Calculated properties

HSE06 on r2SCAN+rVV10 geometries run on freestanding (001)-oriented monoclinic ZrO2 (P21/c) thin film with a thickness of 6 cation layers, each face with 2 O exchanged for NH per 27 Å² (remark: not checked against measurements; sensitive to the arrangement of H; the k-mesh can miss a band edge) finished: mean IE of the two faces = 6.06 eV, electron affinity averaged over both surfaces = 1.67 eV, computed band-gap energy (counting any surface states) = 4.4 eV
a collision-limit estimate on ωB97M-V//PBE0-D3(BJ) run on gas-phase reaction Ta(OH)5 → Ta(OH)4 + OH (remark: not checked against measurements) finished: log10 of the upper-bound first-order rate constant (s⁻¹) in the high-pressure limit at 200 °C = -32.8, log10 of the upper-bound first-order rate constant (s⁻¹) in the high-pressure limit at 300 °C = -23.9, log10 of the upper-bound first-order rate constant (s⁻¹) in the high-pressure limit at 400 °C = -17.6
LAK on r2SCAN geometries run on low-density amorphous structure of InGaZnO4 at 5.53 grams per cubic centimetre, O atom (bonded to 1 Ga and 2 Zn at 1.84 to 1.93 Å), pristine, quenched model 5 (remark: such values missed their lab check; a learned potential made the glass) finished: oxygen-17 quadrupolar coupling C_Q = 4.85 MHz
rev-vdW-DF2//r2SCAN+rVV10 run on amorphous Al2O3 with 7.2 OH per nm², reaction O-H* + MoO2Cl2 → O-MoO2Cl* + HCl at a full inhibitor layer of butyl(dimethylamino)dimethylsilane (bound by SiMe2(nBu)(NMe2) + H* → SiC6H15* + C2H7N; 2.7 per nm²), 1.11 nm² cell (remark: not checked against measurements; one patch of a glass that a learned potential made; the slab has a lower form) finished: transition-state energy relative to the separated reactants = 1.45 eV, activation barrier from the adsorbed state = 1.82 eV, reaction energy before product desorption, relative to the separated reactants = 1.22 eV, energy of the separated products relative to the separated reactants = 0.94 eV
r²SCAN run on amorphous oxide with a metal composition of In:Ga:Zn = 1:2:1, O atom (bonded to 2 Ga and 1 Zn; 3.34 Å from the defect) at an O vacancy (charge +2; the missing O was bonded to 2 Ga and 1 Zn; nearest metals Zn at 2.2 Å, Ga at 2.3 Å, Ga at 2.3 Å, Ga at 3.0 Å and Ga at 3.2 Å) (remark: such values missed their lab check; a learned potential made the glass) finished: oxygen-17 quadrupolar coupling C_Q = 4.59 MHz, EFG asymmetry parameter η = 0.60
RPBE + harmonic transition-state theory on rescaled r2SCAN geometries and vibrations run on additional F atom in a-W2N, averaged over cells, tunneling neglected (remark: not checked against measurements; the glass itself settled at a site, which makes this unsure; a most stable site has a host atom moved to another place, and a lower one may have been missed; a cell of the glass isn't fully settled; leaves out a cell with no converged saddle; for H in metallic glasses such barriers are mostly above the measured ones; a learned potential made the glass; may be off by several orders of magnitude) finished: log₁₀ D (D in m²/s) at 25 °C = -51.5, log₁₀ D (D in m²/s) at 100 °C = -42.5, log₁₀ D (D in m²/s) at 400 °C = -26.6
B2GP-PLYP-D3(BJ)//ωB97X-D3(BJ) run on dissociation of gaseous SnCl(OH) into SnCl and OH (remark: not checked against measurements) finished: BDE at 0 K = 4.00 eV
ωB97M-V//r2SCAN+rVV10 run on (100) surface of HfF4, reaction Hf(PMe3)2* + 4 F* → Hf vacancy + HfF4(PMe3)2(g) at a top Hf atom (originally bonded to 6 F), 1.52 nm² slab cell (remark: not checked against measurements; a state may be metastable) finished: energy to desorb the etch product = 4.27 eV
HSE06 (partly with r2SCAN force constants) + T-matrix and Boltzmann transport run on 4H-silicon carbide (P63mc), point defect Fe_Si, 4H polytype, hexagonal Si site, neutral charge state, defect concentration 1 × 10²⁰ cm⁻³, orientationally averaged (remark: the same calculation in r2SCAN missed its lab check; from a small supercell, whose images affect the defect strongly) finished: LTC at room temperature with the defect modelled solely by its mass difference ΔM = 304 W/(m K), LTC at room temperature with the defect modelled solely by changes in interatomic force constants = 401 W/(m K)
HSE06 run on hexagonal wurtzite Al0.75Sc0.25N with a cation-site Mg fraction of 4.17% and an anion-site O fraction of 4.17%, zero external stress, random alloy modelled by one Al34Sc12Mg2N46O2 SQS (remark: this method missed its lab check) finished: computed band-gap energy (counting any defect levels) = 4.5 eV
r²SCAN run on RuAl (CsCl prototype), Σ5 (210)[001] symmetric tilt grain boundary, interstitial F, preferred interstitial site, areal solute density 1/1.19 nm⁻² (remark: not checked against measurements) finished: E_seg relative to a bulk RuAl interstitial site (negative = bound) = -1.75 eV
transition-state theory on CCSD(T)//PBE0-D3(BJ) run on gas-phase reaction AlH2(NiPr2) → AlH2(NHiPr) + propene (remark: not checked against measurements) finished: log10 of the HPL rate constant k∞ in s⁻¹ at 200 °C = -19.4, log10 of the HPL rate constant k∞ in s⁻¹ at 300 °C = -13.6, log10 of the HPL rate constant k∞ in s⁻¹ at 400 °C = -9.5
ωB97M-V//PBE0-D3(BJ) run on the gas-phase reaction SiI3OCH(CH3)2 → CH3CHCH2 + SiI3OH (remark: not checked against measurements) finished: ΔH_298K of reaction = 73.0 kJ mol⁻¹
r²SCAN run on interstitial Mg in amorphous W2C, initial guess: largest voids, structure relaxed, mean across sites (remark: a learned potential made the glass) finished: electrons lost by Mg at its resting site (Bader analysis) = 1.64 e, V_Bader(Mg) at the energy minimum = 4.7 Å3, magnetic moment of Mg at rest (not at a saddle point) = 0.0 μ_B, separation of the magnesium atom from its closest neighbor in the relaxed state = 2.13 Å
LC-ωPBE-D3(BJ)/SMD//B3LYP-D4 run on Ge-Ge scission by HF2⁻(aq) (Ge model cluster: GeF3-GeH3), with 3 extra explicit water molecules and 1 M etchant, via an associative route other than the lowest route identified (remark: this method missed its lab check; rough, as a constrained structure stands in for a saddle; ωB97M-V's barriers for Ge and SiGe are far above those from measured etch rates) finished: Δ‡G at 25 °C (greatest increase from the reactants or any preceding local minimum) = 148.2 kJ mol⁻¹
ωB97M-V//ωB97X-D3(BJ) run on gaseous Mg(SMe), name: (methanethiolato)magnesium (remark: not checked against measurements) finished: adiabatic electron affinity = 1.43 eV